## unfunctionalized (0001) face of hexagonal La2O3, Cl atom (bonded to Hf, and to 2 La of the surface) of intact adsorbed HfCl4, surface concentration Γ = 0.83 nm⁻²
r²SCAN ΔSCF on r²SCAN+rVV10 geometries results
remark: not checked against measurements
initial-state term of ΔEB(Cl 2p3/2) relative to Cl attached to Hf in HfCl4 gas: -1.53 eV

## pristine wurtzite ZnO(10-10), Cl atom (in ClF2; bonded to 2 F, and to O of the surface) of reacted ClF3 (split into ClF2 (on O and Zn) and F (on Zn)), surface concentration Γ = 0.75 nm⁻²
r²SCAN ΔSCF on r²SCAN+rVV10 geometries results
remark: not checked against measurements; other products may be lower; functionals disagree widely
initial-state part of BE(Cl 2p3/2) − BE(2p3/2 of Cl bonded to 3 F in ClF3 gas): -0.64 eV

## clean (110)-oriented NiAl surface, Cl atom (bonded to W) of intact adsorbed WOCl4, surface concentration Γ = 1.08 nm⁻²
r²SCAN ΔSCF on r²SCAN+rVV10 geometries results
remark: not checked against measurements; partly dissociated, with a bond stretched by over 18%
Cl 2p3/2 BE shift, initial-state part (adsorbate-free surface WF added, reference: Cl bonded to W in gas-phase WOCl4): -1.23 eV

## hydroxylated α-Al2O3(0001) surface with 15.3 bridging OH groups per nm², Cl atom (bonded to W; accepting 2 H bonds from O; one of 3 alike) of intact adsorbed WOCl4, surface concentration Γ = 0.73 nm⁻²
r²SCAN ΔSCF on r²SCAN+rVV10 geometries results
remark: not checked against measurements; a bond of the surface opens
initial-state term of ΔEB(Cl 2p3/2) relative to Cl attached to W in WOCl4 gas: -1.71 eV

## clean W(110) surface, Cl atom (bonded to Si) of intact adsorbed Si(nPr)Cl3, surface concentration Γ = 0.88 nm⁻²
r²SCAN ΔSCF on r²SCAN+rVV10 geometries results
remark: not checked against measurements; at best metastable, as a reacted form is lower
initial-state part of the Cl 2p3/2 shift (relative to Cl bonded to Si in gaseous Si(nPr)Cl3, after adding the adsorbate-free surface's work function): 1.27 eV